tetragonal Au3IrMg4 (No. 123) by r2SCAN -> interband ε2 (3 eV) 6.1, interband ε2 (5 eV) 3.0
triclinic Mo2NbTa2Ti4 (No. 2) by r2SCAN (remark: metallic, and in good metals electrons carry most of the heat) -> bulk over shear modulus 2.99, longitudinal sound speed 5.12 km/s, transverse sound speed 2.46 km/s, mean sound speed 2.77 km/s, Debye temperature 321 K, minimum lattice thermal conductivity 0.85 W/(m K)
tetragonal CuPt4La2Ge3 (No. 115) by r2SCAN -> quadrupole coupling size (Cu) 14.1 MHz, highest NQR line (Cu) 7.06 MHz
monoclinic ZrFe2F8 (No. 12) by r2SCAN+U -> gap slope with pressure -7.6 meV/GPa, computed gap slope with log volume 0.38 eV, computed least direct gap slope with log volume 0.38 eV, log moment slope with log volume 0.01, hydrostatic bulk modulus 50.0 GPa
CaHfRuO6 (P-31c) by r2SCAN -> volume 13.1 Å³/atom
tetragonal AlMo2Si (No. 99) by r2SCAN -> shear modulus 136 GPa, Young's modulus 335 GPa, Poisson ratio 0.23, density 7.09 g/cm³, hydrostatic bulk modulus 206 GPa, universal anisotropy index 0.28
Sr2CeI6 (C2/m) by r2SCAN+rVV10 -> nearest neighbours (Ce–I) 3.26 Å, nearest neighbours (Sr–I) 3.26 Å
rhombohedral NiCo3La2 (No. 166) by r2SCAN -> states at the Fermi level per eV per atom of its element (La 5d) 0.42, states at the Fermi level per eV per atom of its element (La 4f) 0.080, states at the Fermi level per eV per atom of its element (Co 3d) 0.50, states at the Fermi level per eV per atom of its element (Ni 3d) 0.29
monoclinic GaZn3Rh2Ca2 (No. 8) by r2SCAN -> states at the Fermi level 0.34 per eV per atom
Sc2NiCu (P4/mmm) by r2SCAN -> mean Bader basin volume (Sc) 11.2 Å³, mean Bader basin volume (Ni) 21.6 Å³, mean Bader basin volume (Cu) 21.0 Å³
orthorhombic GaInPtCa (No. 36) by r2SCAN -> electrons per atom (filled shells, Pt 5d) 9.1, band centre from the Fermi level (filled shells, Pt 5d) -3.47 eV, electrons per atom (filled shells, In 5s) 1.2, band centre from the Fermi level (filled shells, In 5s) -5.74 eV, electrons per atom (filled shells, In 5p) 2.3, band centre from the Fermi level (filled shells, In 5p) -2.96 eV
FeNi7 (Fm-3m) by r2SCAN + spin-orbit coupling -> orbital moments (spins along a, Fe) 0.046 μB
monoclinic NiCaBaF7 (No. 14) by r2SCAN+U -> largest spin moment within a sphere 2.19 μB, best other order less best altermagnet -0.7 meV per magnetic atom
Pd3In2Se2 (R-3m) by r2SCAN -> elastic constant (C11) 101 GPa, elastic constant (C12) 61.5 GPa, elastic constant (C13) 55.2 GPa, elastic constant (C33) 130 GPa, elastic constant (C44) 27.0 GPa, elastic constant (C14) -10.5 GPa
orthorhombic Cr4FeF12 (No. 71) by r2SCAN+U -> energy of formation -2.77 eV/atom
La8CoRh5 (I-4) by r2SCAN -> electrons per atom (filled shells, La 5d) 2.1, band centre from the Fermi level (filled shells, La 5d) -2.00 eV, electrons per atom (filled shells, La 4f) 0.2, band centre from the Fermi level (filled shells, La 4f) -1.76 eV, electrons per atom (filled shells, Co 3d) 8.0, band centre from the Fermi level (filled shells, Co 3d) -1.11 eV